First-principles data

Q: What does PW91 give for a Sb$_{Ge}$ center in C1 Ge1 Sn2 in P3m1 (sublattice concentration 1/9) (remark: doubtful: it includes the strain energy of another functional's geometry)?
A: The substitution energy is 0.60 eV.